Calculated properties

According to DFT (r2SCAN), hexagonal Pd$_3$C in #182 has an E$_{form}$ of 0.15 eV per atom. According to r2SCAN+D3(BJ), monoclinic K$_2$AgAuO$_2$ in #12 has an E$_{form}$ of -0.88 eV per atom. At the DFT (PBEsol) level, trigonal Mo$_4$S$_2$Se$_5$Te in #156 (remark: doubtful: it includes the strain energy of another functional's geometry) shows an E$_{form}$ of -0.70 eV per atom. At the DFT (PBEsol) level, hexagonal Mn$_2$Ni$_3$Ge in #194 shows an E$_{form}$ of -0.13 eV per atom. According to WC, YPtMn in Pmma (remark: not the ground state; doubtful: it includes the strain energy of another functional's geometry) has an E$_{form}$ of -0.42 eV per atom. According to HSE06+D3(BJ), monoclinic Sc$_2$BiSbTe$_6$ in #8 (remark: doubtful: it includes the strain energy of another functional's geometry) has an E$_{form}$ of -0.80 eV per atom. At the hybrid DFT (HSE06) level, rhombohedral Al$_6$BSb$_7$ in #160 (remark: doubtful: it includes the strain energy of another functional's geometry) shows an E$_{form}$ of -0.10 eV per atom. According to PET-OMat-S (machine-learned potential), trigonal CsRbPdSi$_2$ in #156 has an E$_{form}$ of -0.04 eV per atom.